Computed values

## amorphous SiO<sub>2</sub> with 4.1 OH/nm², isopropoxodimethylaluminium adsorbed on a full inhibitor layer of bis(dimethylamino)dimethylsilane (bound by SiMe2(NMe2)2 + H* → SiC4H12N* + C2H7N; 2.1 per nm²), less one molecule per cell,, supercell area of 1.45 nm²
optB88-vdW//r²SCAN+rVV10 results
remark: not checked against measurements; one patch of a glass that a learned potential made; the reference layer relaxed to a lower form; the slab has a lower form
molecular adsorption energy (negative if bound): -1.69 eV